First-principles data

crystal	space group	theory	remark	result
CdNa<sub>2</sub>OTe	No. 123	DFT (r2SCAN)	-	mean Bader basin volume (Na) 8.5 Å³; mean Bader basin volume (Cd) 19.2 Å³; mean Bader basin volume (O) 16.1 Å³; mean Bader basin volume (Te) 44.3 Å³
TaVO<sub>4</sub> (tantalum vanadium oxide)	No. 12	r²SCAN+U	-	largest spin moment within a sphere 1.47 μB
Mg<sub>2</sub>Al<sub>7</sub> intermetallic	No. 162	DFT (r2SCAN)	-	field gradient Vzz (Mg) 0.04 ×10²¹ V/m²; field gradient's asymmetry (Mg) 0.00; quadrupole coupling size (Mg) 0.208 MHz; highest NQR line (Mg) 0.062 MHz
Sr<sub>4</sub>SbAs	No. 123	r²SCAN+rVV10	metallic, and in good metals electrons carry most of the heat	electronic thermal conductivity by Wiedemann Franz at 300 K (r2SCAN) 23 W/(m K); bulk over shear modulus 1.81; longitudinal sound speed 3.75 km/s; transverse sound speed 2.12 km/s; mean sound speed 2.35 km/s; Debye temperature 211 K; minimum lattice thermal conductivity 0.40 W/(m K)
K<sub>3</sub>Tl<sub>2</sub>PaSe<sub>6</sub> (potassium thallium protactinium selenide)	No. 12	r²SCAN+rVV10	-	permittivity at 633 nm (ε1) 6.0; permittivity at 633 nm (ε2) 4.5
MnZnSiO<sub>5</sub>	No. 2	r²SCAN+U	-	electron mass (at 2° from c) 2.8 m_e; electron mass (at 15° from a) 13 m_e; electron mass (at 2° from the normal to the ac plane) 21 m_e
GdMnSi (gadolinium manganese silicide)	No. 129	DFT (r2SCAN)	-	site moments (Gd) 7.30 μB; site moments (Si) -0.06 μB
Ca<sub>3</sub>Mg<sub>3</sub>In<sub>2</sub>Ga intermetallic	No. 189	DFT (r2SCAN)	-	electrons per atom (filled shells, In 5s) 1.6; band centre from the Fermi level (filled shells, In 5s) -5.36 eV; electrons per atom (filled shells, In 5p) 3.4; band centre from the Fermi level (filled shells, In 5p) -1.31 eV; electrons per atom (filled shells, Ga 4s) 1.6; band centre from the Fermi level (filled shells, Ga 4s) -6.06 eV
NpH<sub>3</sub>CPO<sub>5</sub>	No. 2	r²SCAN+rVV10	-	distance to the next valence band of its spin 0.98 eV
Rb<sub>2</sub>KPuO<sub>5</sub> (rubidium potassium plutonium oxide)	No. 71	DFT (r2SCAN)	-	nearest neighbours (Pu–O) 1.93 Å; nearest neighbours (Rb–O) 2.81 Å; nearest neighbours (K–O) 3.09 Å
BiPd<sub>6</sub>O<sub>8</sub> (bismuth palladium oxide)	No. 225	DFT (r2SCAN)	-	interband ε2 (3 eV) 12; interband ε2 (5 eV) 3.7
Rh2In5	C2/m	DFT (r2SCAN)	-	elastic constant (C11) 154 GPa; elastic constant (C12) 78.9 GPa; elastic constant (C13) 52.5 GPa; elastic constant (C22) 125 GPa; elastic constant (C23) 90.1 GPa; elastic constant (C33) 134 GPa
half-Heusler SnRhTa	-	DFT (r2SCAN)	-	electron density of states mass 0.73 m_e; effective density of conduction states at 300 K 1.6e+19 per cm³; distance to the next conduction band 0.22 eV; hole mass 1.1 m_e; hole density of states mass 3.3 m_e; effective density of valence states at 300 K 1.5e+20 per cm³
K7PbBi2B15O30	R32	hybrid DFT (HSE06)	-	calculated least direct gap 4.69 eV; calculated band gap with spin-orbit coupling 3.92 eV; calculated least direct gap with spin-orbit coupling 3.92 eV
Sr<sub>2</sub>VS<sub>4</sub> (strontium vanadium sulfide)	No. 11	r²SCAN+rVV10 shifted to the HSE06 gap	-	refractive index at 589 nm (at 50° from a) 2.29; refractive index at 589 nm (at 29° from b) 2.34; refractive index at 589 nm (at 32° from c) 2.92
Hf<sub>2</sub>ON<sub>2</sub>	No. 1	DFT (r2SCAN)	-	elastic constant (C44) 107 GPa; elastic constant (C55) 104 GPa; elastic constant (C66) 105 GPa; elastic constant (C14) 0.4 GPa; elastic constant (C15) -1.0 GPa; elastic constant (C16) -0.9 GPa
CaMgSnCl<sub>6</sub> (calcium magnesium tin chloride)	No. 163	r²SCAN+rVV10 shifted to the HSE06 gap	-	refractive index at 589 nm (across c) 1.94; refractive index at 589 nm (along c) 1.92
PdPtGa	Pnma	DFT (r2SCAN)	-	calculated band gap with spin-orbit coupling 0.00 eV
CsNaU<sub>2</sub>O<sub>7</sub> (cesium sodium uranium oxide)	No. 123	DFT (r2SCAN)	-	electrons per atom (filled shells, Cs 5p) 5.9; band centre from the valence band top (filled shells, Cs 5p) -6.99 eV; electrons per atom (filled shells, U 6d) 1.7; band centre from the valence band top (filled shells, U 6d) -3.46 eV; electrons per atom (filled shells, U 5f) 2.5; band centre from the valence band top (filled shells, U 5f) -2.15 eV
trigonal bismuth iridium oxide BiIr2O6	No. 162	DFT (r2SCAN)	-	electron density of states mass 17 m_e; effective density of conduction states at 300 K 1.8e+21 per cm³; distance to the next conduction band of its spin 0.00 eV; hole mass 0.60 m_e; hole density of states mass 3.3 m_e; effective density of valence states at 300 K 1.5e+20 per cm³
SrAsF<sub>7</sub>	No. 2	DFT (r2SCAN)	-	elastic constant (C45) 0.8 GPa; elastic constant (C46) 1.8 GPa; elastic constant (C56) 4.3 GPa
SrAg<sub>2</sub>GaAl intermetallic	No. 129	DFT (r2SCAN)	-	calculated band gap 0.00 eV
Na<sub>3</sub>Cd<sub>2</sub>ZrO<sub>6</sub> (sodium cadmium zirconium oxide)	No. 12	DFT (r2SCAN)	-	volume 12.8 Å³/atom
Ba<sub>8</sub>SrSb<sub>6</sub> (barium strontium antimonide)	No. 148	r²SCAN+rVV10	-	shear modulus 13.3 GPa; Young's modulus 34.6 GPa; Poisson ratio 0.30; density 4.89 g/cm³; hydrostatic bulk modulus 28.8 GPa; universal anisotropy index 0.54
SrCsH<sub>2</sub>F	No. 123	DFT (r2SCAN)	-	mean Bader charge (Cs) 0.82 e; mean Bader charge (Sr) 1.58 e; mean Bader charge (H) -0.76 e; mean Bader charge (F) -0.88 e
Ca<sub>2</sub>Ir<sub>2</sub>In<sub>3</sub> intermetallic	No. 12	DFT (r2SCAN)	-	elastic constant (C11) 103 GPa; elastic constant (C12) 55.4 GPa; elastic constant (C13) 52.9 GPa; elastic constant (C22) 140 GPa; elastic constant (C23) 92.2 GPa; elastic constant (C33) 125 GPa
Ba3Sc2O5Se	P4/mmm	DFT (r2SCAN)	-	shear modulus 46.3 GPa; Young's modulus 117 GPa; Poisson ratio 0.27; density 5.47 g/cm³; hydrostatic bulk modulus 80.4 GPa; universal anisotropy index 0.58
Ca(H<sub>2</sub>PO<sub>4</sub>)<sub>2</sub>·H<sub>2</sub>O	No. 2	r²SCAN+rVV10	-	elastic constant (C24) 0.4 GPa; elastic constant (C25) -2.3 GPa; elastic constant (C26) 13.5 GPa; elastic constant (C34) -7.7 GPa; elastic constant (C35) 1.2 GPa; elastic constant (C36) -8.4 GPa
BaVO<sub>5</sub>SeF	No. 61	DFT (r2SCAN)	-	calculated band gap 3.34 eV
Ti5Ta2Nb2	P-1	DFT (r2SCAN)	-	calculated band gap 0.00 eV
C<sub>7</sub>H<sub>6</sub>ClNO<sub>4</sub>S	No. 2	r²SCAN+rVV10	-	quadrupole coupling size (S) 2.91 MHz; highest NQR line (S) 1.49 MHz; field gradient Vzz (Cl) 37.5 ×10²¹ V/m²; field gradient's asymmetry (Cl) 0.26; quadrupole coupling size (Cl) 74.0 MHz; highest NQR line (Cl) 37.4 MHz
Lu2Pt	Pnma	DFT (r2SCAN)	-	volume 23.1 Å³/atom